| compound | space group | functional | intraband plasma frequency [eV] | rms band velocity at the Fermi level [×10⁵ m/s] | resistivity–mean free path product (ρλ) [×10⁻¹⁶ Ω m²] | minimum plasma energy ħω_p [eV] | maximum plasma frequency [eV] | ρλ product along the best axis [×10⁻¹⁶ Ω m²] |
|---|---|---|---|---|---|---|---|---|
| tetragonal YPt<sub>2</sub>Zn<sub>4</sub> | P4<sub>2</sub>/mnm | r2SCAN | 5.07 | 7.03 | 14.3 | 4.60 | 5.91 | 11.4 |
| Ag3As | I4/mmm | r2SCAN | 4.74 | 7.71 | 17.6 | 4.71 | 4.75 | 17.2 |
| rhombohedral La<sub>2</sub>RuZn<sub>16</sub> | R3m | r2SCAN | 2.71 | 3.39 | 25.0 | 2.68 | 2.76 | 25.0 |
| orthorhombic Zr<sub>2</sub>PdC | Cmcm | r2SCAN | 2.79 | 2.94 | 21.3 | 2.01 | 3.79 | 13.0 |